1. tetragonal indium bismuthide in P4/nmm, tetragonal: rev-vdW-DF2 (remark: without LO-TO splitting) top optical phonon 113 cm⁻¹
2. Ru2Ga3 in I4/mmm, +1.5% uniaxial strain along [100]: MACE-MPA-0 (machine-learned potential) (remark: without LO-TO splitting) top optical phonon 212 cm⁻¹
3. tetragonal In3CuP2S2 in P-4m2, tetragonal: HSE06 elastic Debye temperature 296.8 K
4. trigonal GaBNP in P3m1, trigonal, -3.6% biaxial strain in the (0001) plane: BLYP mean electron mass 0.23 electron masses
5. SrAu2Zn2 in Fmmm: PBEsol volume 21 Å³ per atom
6. hexagonal hafnium nickel phosphide (HfNiP) in P-6m2, hexagonal: r²SCAN density of states within about 0.2 eV of the Fermi level 0.520 states/eV per atom, mean Fermi velocity 4.398 10⁵ m/s, Drude plasma energy (mean over directions) 4.662 eV, Drude plasma energy (in the basal plane) 4.568 eV, Drude plasma energy (along c) 4.845 eV, resistivity times mean free path, ρλ (mean over directions) 11.22 10⁻¹⁶ Ω m²
7. Y4ScAl5 in P4/mmm: AM05 (remark: doubtful: it includes the strain energy of another functional's geometry) energy of formation -0.4 eV per atom
8. tetragonal intermetallic Ir2Au in I4/mmm, tetragonal, on the lattice of Ir2Pt: LDA density of states within about 0.2 eV of the Fermi level 0.995 states/eV per atom, mean Fermi velocity 4.331 10⁵ m/s
9. SrCaHgF6 in Imm2: r²SCAN+D3(BJ)-ATM highest zone-centre vibration of the computed cell 366.4 cm⁻¹, energy of mixing from Ca2HgF6 and Sr2HgF6 in the Immm structure 5.567 meV/atom
10. α-titanium in P63/mmc, hexagonal: PBEsol lattice constant a 2.901 Å, lattice constant c 4.590 Å, density 4.752 g/cm³, mean distance to the nearest neighbour 2.841 Å, mean distance from Ti to its 12 nearest neighbours 2.871 Å [experimental value: a = 2.95, c = 4.69 Å (hcp, 298 K), density 4.507 g/cm³ (α, hcp)]
11. rhombohedral bismuth aluminum selenide (Bi3AlSe6) in R3m, rhombohedral: PET-OMAD-S+D3(BJ) (machine-learned potential) bulk modulus 49 GPa
12. monoclinic HgCsBrICl in P21/m, monoclinic: r²SCAN hole mass (harmonic mean over directions) 1.544 m_e, highest zone-centre vibration of the computed cell 235.7 cm⁻¹
13. monoclinic zirconium disulfide in C2/m, monoclinic: r²SCAN static permittivity 38 [experimental value: ZrS2 (CdI2 type, P-3m1): static permittivity 34.5 (in the basal plane, 298 K, from oscillator fit to reflectance, infrared reflectance)]
14. cubic lithium copper titanium telluride (LiCu3TiTe4) in P-43m, cubic: rev-vdW-DF2 (remark: without LO-TO splitting) top optical phonon 323 cm⁻¹
15. rhombohedral barium gold nitride (Ba2AuN) in R3m, rhombohedral: r²SCAN computed band gap 1.0 eV
16. Cu2NiSiO4 in P2/m: PBEsol largest spin moment on one atom 1.511 μB